compound, space group, system, theory, remark, result
diamond (C), -, "defect pair of a substitutional As dopant and a C interstitial, charge +2, spin 1/2, about Cs symmetry, nucleus: C with 3 C at 1.40 to 1.49 Å and 1 As at 1.82 Å, 2.15 Å from the atom with the most spin", r²SCAN on HSE06 geometries, in a test radical the isotropic part was over 25% off the all-electron value, isotropic ¹³C hyperfine coupling constant 85.9 MHz; anisotropic ¹³C HFC A_aniso (A∥ = A_iso + 2A_aniso) 11.6 MHz
NH₃-assisted hydrolysis of the Si–Si bond in the silicon cluster model SiH(SiH₃)(OH)-SiH₃ in aqueous solution, -, "extra explicit waters: 3, etchant: 1 M, mechanism: associative", PBE0-D3(BJ)/SMD//B3LYP-D4, this method missed its lab check, Gibbs free energy of the product complex relative to the separated reactants at 25 °C -57.2 kJ mol⁻¹
bare TiN(100) surface, -, "one impact of a neutral 15 eV Ar atom, 0° off normal, aimed 0.1 Å from the center of the most open top-layer hollow, initial line of flight 1.40 and 1.58 Å from two top N atoms, T_sub = 0 K, depth w.r.t. the uppermost host atom (+ below, − above)", r²SCAN molecular dynamics, "one trajectory, not a mean", projectile nearest-neighbour distance after 66.1 fs 2.48 Å; projectile nearest-neighbour distance after 85.8 fs 2.57 Å; projectile nearest-neighbour distance after 102.6 fs 3.18 Å; projectile nearest-neighbour distance after 116.6 fs 3.54 Å; projectile nearest-neighbour distance after 130.7 fs 3.88 Å; projectile nearest-neighbour distance after 144.7 fs 4.21 Å
CH₂CHCH₂O* dissociation to CH₂CHCH₂* + O* at the (111) surface of nickel, -, -, rev-vdW-DF2, this method missed its lab check, activation barrier relative to the adsorbed reactant 0.48 eV
rutile TiO2, P42/mnm, "Tc on Ti's site, charge +1, spin 1, about C2 symmetry, nucleus: Ti with 6 O at 1.91 to 2.07 Å, 3.63 Å from the atom with the most spin, mean of 2 alike", DD-PBE0 on HSE06 geometries, -, Voronoi atomic spin population ρ 0.013 electrons
Si dangling bond backed by two O and one Si near the SiO₂/Si(110) interface, -, "1.4 Å into the amorphous SiO2 from interface 1, total charge 0, reaction: Si• + NH3 → Si-NH2 + H", r2SCAN meta-GGA, "one path at one site in one model; the bonds that change differ from those named; the released atom ends up bonded, not free; only one step of a longer route, starting from an intermediate; only H's modes are counted; not checked against measurements", "ZPE correction to Ea,fwd with ordinary hydrogen (protium) -0.226 eV; zero-point energy correction to the forward activation energy, with deuterium -0.160 eV; zero-point vibrational energy correction to the reverse activation barrier, ordinary hydrogen (¹H) -0.052 eV; ZPE correction to the reverse activation energy (D) -0.036 eV"
bare RuAl(110), -, "ordered monolayer of the thiol C18H38S (R-SH → RS* + ½ H2, R = octadecyl), 5.32 molecules per nm², 2 per cell", optB88-vdW on rev-vdW-DF2 geometries, not checked against measurements; r2SCAN+rVV10's magnetism here may be an artefact; noisy by about 0.05 eV, Φ_bare 4.91 eV
intact N site in the near-interface region of Si₃N₄ on Si(001), -, "2.0 Å into the amorphous Si3N4 from interface 2, total charge +1, reaction: H in a bond of the channel → H on the interface's N", HISS + transition-state theory with a kT/h prefactor, one path at one site in one model; not checked against measurements, "log10(k_forward [s⁻¹]), ZPE included, at 125 °C -15.9; log10(k_forward [s⁻¹]), ZPE included, at 400 °C -3.9; log10 kr (s⁻¹, ZPE-corrected, T = 125 °C) -11.0; log10 kr (s⁻¹, ZPE-corrected, T = 400 °C) -1.0"